First-principles data

| Crystal | Case | Functional | Remark | Result |
|---|---|---|---|---|
| α-cristobalite SiO2(101) surface with 4.9 single silanol groups/nm² | reaction Zn-O-H* + InMe3 → Zn-O-InMe2* + CH4 (next cycle's ligand exchange; following O-H* + ZnMe2 → O-ZnMe* + CH4 and then O-ZnMe* + H2O → O-Zn(OH)* + CH4; the grafted Zn is bonded to one O and one OH of the surface), 1.63 nm² surface cell | transition-state theory on r²SCAN+rVV10 | this method missed its lab check on barriers; a lower path may exist | log10 of the pseudo-first-order rate constant (s⁻¹) for reaction of a free site with the gas at 1 Torr and 200 °C 3.4; log10 of the pseudo-first-order rate constant (s⁻¹) for reaction of a free site with the gas at 1 Torr and 300 °C 3.0; log10 of the pseudo-first-order rate constant (s⁻¹) for reaction of a free site with the gas at 1 Torr and 400 °C 2.7; log10 of the rate constant (s⁻¹) for reaction from the adsorbed state at 100 °C 2.0; log10 of the rate constant (s⁻¹) for reaction from the adsorbed state at 200 °C 4.3; log10 of the rate constant (s⁻¹) for reaction from the adsorbed state at 300 °C 5.8 |
| β-Si3N4(0001) terminated with 6.0 NH2 and 6.0 NH groups per nm² | reaction N-SiCl3* + NH2 → N-SiCl2(NH2)* + Cl (ligand's substitution by a radical; following N-H* + SiCl4 → N-SiCl3* + HCl; the grafted Si is bonded to one NH of the surface), surface cell area 1.50 nm² | transition-state theory on RPBE//r²SCAN+rVV10 | not checked against measurements | log10 of the gas-surface reaction rate in s⁻¹ per free site at a reactant gas pressure of 1 Torr and 100 °C -6.0; log10 of the gas-surface reaction rate in s⁻¹ per free site at a reactant gas pressure of 1 Torr and 200 °C -4.3; log10 of the gas-surface reaction rate in s⁻¹ per free site at a reactant gas pressure of 1 Torr and 300 °C -3.1; log10 of the gas-surface reaction rate in s⁻¹ per free site at a reactant gas pressure of 1 Torr and 400 °C -2.3 |
| Si(110) with a single hydrogen atom chemisorbed on each first-layer silicon atom | etch step Cl2(g) → Cl (on the site's neighbour Si) + Cl (on the site's own Si), with the surface's Si-Si parted (the first reaction of Cl2 near the Si-Si back bond of (*Si)(*SiH)2SiH), 1.25 nm² supercell | transition-state theory on HSE06-D3(BJ)//r²SCAN+rVV10 with a CCSD(T) cluster correction | r2SCAN+rVV10 missed its lab check on barriers; another bond may react more easily | log₁₀[r(1 Torr, 25 °C)/s⁻¹] for reaction from the gas phase (r per free site) -13.5; log₁₀[r(1 Torr, 250 °C)/s⁻¹] for reaction from the gas phase (r per free site) -6.5; log₁₀[r(1 Torr, 600 °C)/s⁻¹] for reaction from the gas phase (r per free site) -2.6; log10 of the rate constant in s⁻¹ for reaction from the adsorbed state at 25 °C -5.8; log10 of the rate constant in s⁻¹ for reaction from the adsorbed state at 250 °C 2.0 |
| bare AlN(11-20) | reaction PH3(g) → PH2* + H* (dissociative adsorption; PH2 goes to the Al atom and H to the N atom) at two bonded surface atoms (bare Al and bare N), 1.07 nm² surface cell | transition-state theory on HSE06-D3(BJ)//r²SCAN+rVV10 | r2SCAN+rVV10 missed its lab check on barriers | log10 of the pseudo-first-order rate constant (s⁻¹) for reaction of a free site with the gas at 1 Torr and 1100 °C 2.9; log10 of the pseudo-first-order rate constant (s⁻¹) for reaction of a free site with the gas at 1 Torr and 1350 °C 3.1; log10 of the pseudo-first-order rate constant (s⁻¹) for reaction of a free site with the gas at 1 Torr and 1600 °C 3.2; log10 of the rate constant (s⁻¹) for reaction from the adsorbed state at 1100 °C 9.0; log10 of the rate constant (s⁻¹) for reaction from the adsorbed state at 1350 °C 9.6; log10 of the rate constant (s⁻¹) for reaction from the adsorbed state at 1600 °C 10.1 |
| clean InP(001)-2×4 with mixed dimers | reaction NH3(g) → NH2* + H* (dissociative adsorption; NH2 goes to the In atom and H to the P atom) at the two atoms of one dimer (bare In and bare P), 2.77 nm² cell | transition-state theory on r²SCAN+rVV10 | this method missed its lab check on barriers | log10 of the pseudo-first-order rate constant (s⁻¹) for reaction of a free site with the gas at 1 Torr and 400 °C -0.5; log10 of the pseudo-first-order rate constant (s⁻¹) for reaction of a free site with the gas at 1 Torr and 550 °C 0.2; log10 of the pseudo-first-order rate constant (s⁻¹) for reaction of a free site with the gas at 1 Torr and 700 °C 0.7; log10 of the rate constant (s⁻¹) for reaction from the adsorbed state at 400 °C 2.7; log10 of the rate constant (s⁻¹) for reaction from the adsorbed state at 550 °C 4.4; log10 of the rate constant (s⁻¹) for reaction from the adsorbed state at 700 °C 5.6 |
| β-ZrF4(100) surface | ligand transfer F* + CH3COCl → Cl* + CH3COF, which hands Cl to a top Zr atom (originally bonded to 6 F), surface unit cell of 1.54 nm² | transition-state theory on RPBE//r²SCAN+rVV10 | r2SCAN+rVV10 missed its lab check on barriers; a higher saddle may lie on the way; a lower path may exist | log10 of the rate of passing over the activation barrier in s⁻¹ per available site, gas reactant at 1 Torr, 150 °C -9.6; log10 of the rate of passing over the activation barrier in s⁻¹ per available site, gas reactant at 1 Torr, 250 °C -7.7; log10 of the rate of passing over the activation barrier in s⁻¹ per available site, gas reactant at 1 Torr, 350 °C -6.4 |
| clean Ge(111)-2×2 adatom surface | reaction SiH3Cl(g) → SiH2Cl* + H* (dissociative adsorption; SiH2Cl goes to the Ge rest atom and H to the Ge adatom) at an adatom and the nearest rest atom (bare Ge and bare Ge), surface cell area 1.66 nm² | transition-state theory on HSE06-D3(BJ)//r²SCAN+rVV10 | r2SCAN+rVV10 missed its lab check on barriers | log10 of the gas-surface reaction rate in s⁻¹ per free site at a reactant gas pressure of 1 Torr and 300 °C -0.7; log10 of the gas-surface reaction rate in s⁻¹ per free site at a reactant gas pressure of 1 Torr and 400 °C -0.4; log10 of the gas-surface reaction rate in s⁻¹ per free site at a reactant gas pressure of 1 Torr and 500 °C -0.1; log10 of the rate constant in s⁻¹ from the adsorbed state at 300 °C 5.3; log10 of the rate constant in s⁻¹ from the adsorbed state at 400 °C 6.1; log10 of the rate constant in s⁻¹ from the adsorbed state at 500 °C 6.7 |
| H-covered InN(0001)-2×2 with N adatoms | reaction Ga(CH3)3(g) + H* → Ga(CH3)2* + CH4(g) (exchange with a surface group; the molecule's C atom bonds to the surface group's H atom, and the rest of the molecule stays on the surface) at a surface N adatom, 1.30 nm² cell | transition-state theory on r²SCAN+rVV10 | not checked against measurements | log10 of the gas-surface reaction rate in s⁻¹ per free site at a reactant gas pressure of 1 Torr and 400 °C 3.8; log10 of the gas-surface reaction rate in s⁻¹ per free site at a reactant gas pressure of 1 Torr and 550 °C 3.3; log10 of the gas-surface reaction rate in s⁻¹ per free site at a reactant gas pressure of 1 Torr and 700 °C 3.0; log10 k_int (k_int in s⁻¹, from an intermediate) at 400 °C 0.7; log10 k_int (k_int in s⁻¹, from an intermediate) at 550 °C 3.0; log10 k_int (k_int in s⁻¹, from an intermediate) at 700 °C 4.6 |
| 3C-SiC(001)-2×1 with H on all other surface sites | reaction CH3Cl(g) → CH3* + Cl* (dissociative adsorption) at the two atoms of one dimer (bare Si and bare Si), surface cell area 1.52 nm² | transition-state theory on rev-vdW-DF2//r²SCAN+rVV10 | r2SCAN+rVV10 missed its lab check on barriers | log10 of the gas-surface reaction rate in s⁻¹ per free site at a reactant gas pressure of 1 Torr and 1100 °C 3.9; log10 of the gas-surface reaction rate in s⁻¹ per free site at a reactant gas pressure of 1 Torr and 1350 °C 3.9; log10 of the gas-surface reaction rate in s⁻¹ per free site at a reactant gas pressure of 1 Torr and 1600 °C 4.0; log10 of the rate constant in s⁻¹ from the adsorbed state at 1100 °C 12.1; log10 of the rate constant in s⁻¹ from the adsorbed state at 1350 °C 12.4; log10 of the rate constant in s⁻¹ from the adsorbed state at 1600 °C 12.6 |
| CaF2 (111) | ligand transfer F* + SiHCl(CH3)2 → Cl* + SiHF(CH3)2, which hands Cl to a top Ca atom (originally bonded to 7 F), surface unit cell of 1.52 nm² | transition-state theory on ωB97M-V//r²SCAN+rVV10 | r2SCAN+rVV10 missed its lab check on barriers; a barrierless path may exist; a lower path may exist | log10 of the rate of passing over the activation barrier in s⁻¹ per available site, gas reactant at 1 Torr, 150 °C -3.0; log10 of the rate of passing over the activation barrier in s⁻¹ per available site, gas reactant at 1 Torr, 250 °C -2.4; log10 of the rate of passing over the activation barrier in s⁻¹ per available site, gas reactant at 1 Torr, 350 °C -1.9; log10 of the rate constant (s⁻¹) from the adsorbed state at 150 °C 4.1; log10 of the rate constant (s⁻¹) from the adsorbed state at 250 °C 5.5; log10 of the rate constant (s⁻¹) from the adsorbed state at 350 °C 6.5 |
| unmodified (001) face of monoclinic-phase ZrO2 | etch step CCl4(g) → CCl3 (near the surface, with no covalent bond to it) + Cl (on 2 Zr), where the CCl3 is held as a cation (CCl4 breaking its C-Cl bond), surface unit cell of 1.07 nm² | transition-state theory on RPBE//r²SCAN+rVV10 | not checked against measurements; the saddle may be that of another motion; the surface is metastable, as it has a lower form | log10 of the rate of passing over the activation barrier in s⁻¹ per available site, gas reactant at 1 Torr, 25 °C -19.9; log10 of the rate of passing over the activation barrier in s⁻¹ per available site, gas reactant at 1 Torr, 250 °C -10.6; log10 of the rate of passing over the activation barrier in s⁻¹ per available site, gas reactant at 1 Torr, 600 °C -5.5 |
| InAs (001) (beta2(2x4) reconstruction, otherwise clean) | reaction AsH3(g) + Cl* → AsH2* + HCl(g) (exchange with a surface group; the molecule's H atom bonds to the surface group's Cl atom, and the rest of the molecule stays on the surface) at a surface In atom at the trench's edge, H on an adjacent As, 2.96 nm² surface cell | transition-state theory on HSE06-D3(BJ)//r²SCAN+rVV10 | not checked against measurements; the barrier may be largely the molecule's release from another site | log10 of the gas-surface reaction rate in s⁻¹ per free site at a reactant gas pressure of 1 Torr and 400 °C -2.7; log10 of the gas-surface reaction rate in s⁻¹ per free site at a reactant gas pressure of 1 Torr and 550 °C -1.7; log10 of the gas-surface reaction rate in s⁻¹ per free site at a reactant gas pressure of 1 Torr and 700 °C -0.9; log10 of the rate constant in s⁻¹ from the adsorbed state at 400 °C 1.5; log10 of the rate constant in s⁻¹ from the adsorbed state at 550 °C 3.5; log10 of the rate constant in s⁻¹ from the adsorbed state at 700 °C 4.9 |